Simulation summary

| crystal | space group | case | theory | remark | isotropic part of the ⁷⁵As hyperfine interaction [MHz] | ⁷⁵As anisotropic hyperfine constant b (A∥ = a + 2b) [MHz] |
|---|---|---|---|---|---|---|
| zinc-blende AsGa | F$\bar{4}$3m | complex formed by a Ga-on-As antisite defect and an As-on-Ga antisite defect (GaAs–AsGa), charge -1, spin 1/2, about C3v symmetry, nucleus: As with 1 Ga at 2.49 Å and 3 As at 2.52 to 2.53 Å, part of the defect, 2.52 Å from the atom with the most spin | r2SCAN on HSE06 geometries | this charge is never the stable one; the isotropic part lacks core polarization; in a test radical the isotropic part was over 25% off the all-electron value | 1931 | 51.2 |